At the r2SCAN+rVV10 level, La2BiO2 (Cmcm) shows a ΔEf of -2.98 eV atom⁻¹. According to r2SCAN+U, NiLiO2 (C2/m) (temperature: 300) (remark: without scattering by spins) has a r2SCAN+U Boltzmann-transport lattice thermal conductivity κl along the highest-κ direction at 300 K of 28.07 W/m·K, a directionally averaged isotopically pure lattice thermal conductivity κ_lat at 300 K from the Boltzmann transport equation with r²SCAN+U of 16.08 W/m·K, a κL along a at 300 K (BTE, r2SCAN+U) of 13.11 W/m·K, a lattice contribution to the thermal conductivity along b at 300 K (Peierls–Boltzmann equation, r2SCAN with a Hubbard U correction) of 28.07 W/m·K and a lattice thermal conductivity along the c axis at 300 K (BTE, r2SCAN+U) of 6.42 W/m·K. According to Boltzmann equation in PET-MAD, on a structure that the potential relaxed and DFT didn't, CdI (P63/mmc) (temperature: 300) has an average phonon linewidth-to-frequency ratio at 300 K from the Boltzmann transport equation with a machine-learned interatomic potential of 8.51 %. At the DFT-r2SCAN level, In2ZnSiN4 (Pc) shows a K0 of 171 GPa. At the DFT-r2SCAN level, Re2BeB2 (P4/mbm) shows a K0 of 343 GPa. At the r2SCAN, of the electrons alone, at long wavelengths level, wurtzite LaN (P63mc) shows an optical birefringence of 0.031 and a refractive index (RI) of 2.559. At the r2SCAN+rVV10 level, Ga9Cd5Ag3Te20 (R3) shows a mass per unit volume of 5.88 g/cc, an energy relative to competing phases of 55 meV atom⁻¹ and a cohesive energy of 2.88 eV atom⁻¹. At the DFT-r2SCAN level, the Be3CoV3B2 (10-10) surface (P-62m) (spin polarization neglected) shows a surface energy of 3.21 J m-2. According to DFT-r2SCAN, Rh2Mg2B (Immm) has a volume of 14.3 Å^3/atom. According to the Boltzmann equation for a metal (r2SCAN, scaled by Ziman's formula, with PBEsol's spin-orbit correction), Hf3B4Se (P-6m2) (spin-orbit: if heavy) has a phonon-limited resistivity at 77 K from the Ziman formula (r2SCAN, including any spin-orbit correction) of 1.21 uOhm cm. According to strained cells' levels (r2SCAN, without spin-orbit coupling), ordered CdSe1.5S0.5 (P21) (temperature: 600, bands: hse06, carriers: holes, doping: 19) has a hole deformation potential Ξh of 2.2 eV. According to DFT-r2SCAN, ZnKN (P63/mmc) has a mass per unit volume of 4.00 g/cc, an energy relative to competing phases of 116 meV atom⁻¹ and a cohesive energy of 2.40 eV atom⁻¹. According to DFT-r2SCAN, NaLi2ErO3 (P21/c) has a shear modulus G of 74 GPa and a Young's modulus of 180 GPa. At the DFT-r2SCAN level, TaBS (P-3m1) shows a net magnetization of 0.00 Bohr magnetons per atom. At the DFT-r2SCAN level, IrTa5Si2 (I4/mcm) shows a calculated VBM–CBM gap of 0.00 eV. According to Ziman's formula (on r2SCAN's electron-phonon coupling, with PBEsol's spin-orbit correction), Au4HfSc (P4/mmm) (spin-orbit: if heavy) has a temperature coefficient of the phonon-limited resistivity at 300 K (r2SCAN, with any spin-orbit correction) of 0.345 % per K. According to DFT-r2SCAN, Fe6Ga2B (P-62m) has a ΔEf of -0.14 eV atom⁻¹. At the r2SCAN+rVV10 level, Nb2MoSiTe6 (Pnma) shows a net magnetization of 0.00 Bohr magnetons per atom. According to Boltzmann equation in PET-OMat, on a structure that the potential relaxed and DFT didn't, PtVO4 (C2/m) (temperature: 300) (remark: without scattering by spins) has an average lattice thermal conductivity at 300 K from the Boltzmann transport equation with a machine-learned potential of 33.40 W/m·K, a lattice thermal conductivity along the most conductive direction at 300 K from the Boltzmann transport equation with a machine-learned potential of 66.05 W/m·K, a smallest principal value of the MLIP-based BTE lattice thermal conductivity tensor at 300 K of 10.70 W/m·K, a MLIP-based Boltzmann-transport lattice thermal conductivity anisotropy (highest/lowest direction) at 300 K of 6.17, a MLIP-BTE average κ_lat at 300 K with no isotope scattering of 33.60 W/m·K and a MLIP lattice thermal conductivity in the a direction at 300 K from the phonon BTE of 20.73 W/m·K. According to r2SCAN, from the Fermi surface, AlB2-type TiB2 (P6/mmm) has a ⟨ωp⟩ of 3.79 eV. At the DFT-r2SCAN level, the PbZnP8 (001) surface (P4/nmm) shows a surface energy of 0.25 J m-2. According to r2SCAN+rVV10, IrTe2 (P-3m1) has a ΔEf of -0.30 eV atom⁻¹. According to DFT-r2SCAN, NbTaO5 (P-1) has a calculated smallest direct gap of 3.43 eV. According to DFT-r2SCAN, WMoTe4 (Pmma) has a K0 of 28 GPa. According to DFT-PBEsol, ordered Tc3Ge0.5Si0.5 (P4/mmm) has a net magnetization of 0.00 Bohr magnetons per atom. According to DFT-HSE06, Cs2Mg2S3O12 (P213) has a high-frequency dielectric constant ε∞ of 2.47, a min ω_opt(Γ) of 52 cm⁻¹ and a highest phonon frequency at Γ with the non-analytical term correction of 1256 cm⁻¹. According to DFT-r2SCAN, Zr7Mg2N9 (P-3m1) has a volume of 11.8 Å^3/atom. At the DFT-r2SCAN level, GaInHf2Sc2N2 (P3m1) shows a r2SCAN electron-phonon resistivity at 300 K in the lowest-resistivity direction of 11.42 uOhm cm, a maximum-to-minimum directional resistivity ratio from the r²SCAN functional of 31.99, a phonon contribution to the resistivity at 77 K (Ziman formula, r2SCAN meta-GGA) of 2.37 uOhm cm, a temperature coefficient of resistivity (TCR) due to electron-phonon scattering at 300 K, calculated with r2SCAN of 0.395 % per K, a Drude momentum relaxation time at T = 300 K calculated with r²SCAN of 18.9 fs and a r2SCAN plasma frequency of 3.91 eV. According to DFT-PBEsol, Be15Pd2Fe (P3m1) has a ΔEf of -0.26 eV atom⁻¹. According to HSE06 with spin-orbit coupling where it matters, at 300 K, Ga2CaN2 (P63/mmc) has a HSE06 hole DOS mass of 0.72 mₑ. Experiment gives CrTe (B8_1 (NiAs type), P63/mmc) a band gap of 0 eV (metallic, no gap). At the DFT-r2SCAN level, CrTe (R-3m) shows a calculated VBM–CBM gap of 0.00 eV. At the r2SCAN+rVV10 level, PdTl2As4Se8 (P-1) shows a net magnetization of 0.00 Bohr magnetons per atom.